Sc4Zn [I4/mmm], (110) surface
functional: GGA-PBEsol
work function φ: 3.19 eV